First-principles data

Calculations on the (100) surface of Hf2Ga2Al (Fdd2) (4.7 Å film) with PBEsol yield a surface energy of 1.8 J/m2. With HSE06, we obtain for a Pd2Cu3Ga8(010) slab (No. 65) (12.3 Å thick) (remark: doubtful) a density of states within about 0.2 eV of the Fermi level of 0.223 states/eV per atom. Calculations on Mg substituting for Cu (Mg_Cu) in Ba3Cu2Fe2O5Se2 (No. 69) (site fraction 1/4) with r2SCAN (remark: not the ground state) yield a substitution energy of -1.7 eV. Calculations on Ag2SnBiTe4 (No. 10) with r2SCAN yield a lattice constant a of 7.449 Å, a lattice constant b of 4.339 Å and a lattice constant c of 7.550 Å. With r2SCAN, we obtain for FrAgSnCl4F2 (No. 5) a volume of 29 Å³/atom. With r2SCAN, we obtain for MnFe6Co (No. 139) a density of states within about 0.4 eV of the Fermi level of 0.703 states/eV per atom, a spin polarisation near the Fermi level of -58.46 % and a largest spin moment on one atom of 3.316 μB. Calculations on an InSn2(001) slab (No. 139) (22.1 Å thick) with LDA+SOC yield a density of states within about 0.2 eV of the Fermi level of 0.533 states/eV per atom. With HSE06+D3(BJ), we obtain for a sheet of PtV2Se6 (C2/m) (2 layers) a density of states within about 0.2 eV of the Fermi level of 0.187 states/eV per atom, a spin polarisation near the Fermi level of 73.38 % and a largest spin moment on one atom of 1.460 μB. With HSE06, we obtain for an AuCuSi(110) slab (No. 216) (8.1 Å thick) (remark: doubtful: it includes the strain energy of another functional's geometry) a surface energy of 0.8 J/m2. Calculations on a neutral missing Nb atom (V_Nb) (site 2 of 2) in TiNb4WC4 (No. 2) (calculated in a cell of 30 atoms) with r²SCAN+SOC yield a density of states within about 0.4 eV of the Fermi level of 0.372 states/eV per atom. Calculations on MnCoNi2 (I4/mmm) with PBEsol yield an elastic constant C12 of 176.2 GPa, an elastic constant C13 of 150.6 GPa, an elastic constant C33 of 340.3 GPa, an elastic constant C44 of 150.1 GPa, a largest spin moment on one atom of 2.542 μB and a Poisson's ratio (Hill average) of 0.275. With optB88-vdW, we obtain for a neutral missing Te atom (V_Te) in TaMoSe3Te (No. 25) (calculated in a cell of 24 atoms) (remark: doubtful: the cells may differ in a second way, such as a distortion that only some of them made, so their differences needn't come from the stated change) a density of states within about 0.4 eV of the Fermi level of 0.515 states/eV per atom. With HSE06, we obtain for RhPtCu2 (R3m) (remark: doubtful: it includes the strain energy of another functional's geometry) a formation energy of -0.1 eV/atom. With PET-OMAD-S (machine-learned potential), we obtain for ScPt2Zn (No. 123) a shear modulus (Hill average) of 45.79 GPa, a Young's modulus (Hill average) of 125.2 GPa, an elastic constant C11 of 184.3 GPa, an elastic constant C12 of 167.5 GPa, an elastic constant C13 of 104.0 GPa and an elastic constant C33 of 303.9 GPa. Calculations on a neutral missing N atom (V_N) (next to 5 Ti and 1 Zr) in ZrTi3N2 (No. 38) (calculated in a cell of 24 atoms) with HSE06 yield a density of states within about 0.4 eV of the Fermi level of 0.414 states/eV per atom. Calculations on a Ti2VGe2(101) slab (No. 127) (6.2 Å thick) with HSE06 yield a work function of 4.1 eV. Calculations on an YTiNbIr2(100) slab (No. 119) (8.6 Å thick) with MS-PBEl (remark: doubtful: it includes the strain energy of another functional's geometry) yield a surface energy of 2.0 J/m2. With SOGGA, we obtain for a La2Ir2Pt2P3(100) slab (No. 119) (6.1 Å thick) a work function of 4.0 eV. Calculations on B substituting for Te (3-fold site) in Mo3Te4 (R-3) (1 in 16) with TM yield a calculated gap between filled and empty levels of 0.000 eV. Calculations on tetragonal SrCuO2 with HISS yield a density of states within about 0.4 eV of the Fermi level of 0.137 states/eV per atom. Calculations on an In2GaP2As(010) slab (No. 8) (8.2 Å thick) with PBEsol yield an ionization energy of 5.1 eV. With SevenNet-0 (machine-learned potential), we obtain for Pb6HfO8 (No. 225) a Poisson's ratio (Hill average) of 0.323, a longitudinal speed of sound in a polycrystal of 3.649 km/s, a transverse speed of sound in a polycrystal of 1.865 km/s and an elastic Debye temperature of 234.8 K. Calculations on an YScRhPt(110) slab (No. 99) (9.4 Å thick) with r2SCAN yield a work function of 3.6 eV. Calculations on a neutral Ti-on-As antisite in BaTiAs2O8 (P-3) (36-atom cell) with OFR2 yield a net spin moment of the cell of 1 μB and a largest spin moment on one atom of 0.138 μB. Calculations on the (100) surface of MgNiSn2 (Cmmm) (11.5 Å film) with MACE-MPA-0 (machine-learned potential) yield a surface energy of 0.7 J/m2. With rVV10, we obtain for Be substituting for Se (site 3 of 3) in HfSe3 (P21/m) (1 in 24) (remark: doubtful) a substitution energy of 1.4 eV. With r2SCAN, we obtain for a Ta2RuPt(001) slab (No. 12) (9.7 Å thick) a surface energy of 2.3 J/m2. Calculations on a neutral Mg-on-Y antisite defect (Mg_Y) in Mg3Y3IrPt2 (No. 157) (calculated in a cell of 27 atoms) with r²SCAN+SOC yield a density of states within about 0.4 eV of the Fermi level of 0.564 states/eV per atom. Calculations on HfS2 (No. 227) with HSE06 yield a lattice constant a of 10.38 Å, a density of 5.764 g/cm³, a mean distance to the nearest neighbour of 2.551 Å and a shortest distance between two atoms of 2.551 Å. In the lab, HfS2 (P-3m1) shows a density of 6.03 g/cm³. Calculations on a ZrCoGe(100) slab (No. 129) (13.3 Å thick) with PET-OMat-S (machine-learned potential) yield a surface energy of 1.9 J/m2. With PBEsol+D3, we obtain for Ga substituting for Cd (next to 4 Se) in Cd3Se2Te (P31m) (1 in 18) a calculated gap between filled and empty levels of 0.000 eV. Calculations on a Pu2TaRh9(0001) slab (No. 164) (6.8 Å thick) with mBEEF yield a calculated band gap of 0.0 eV.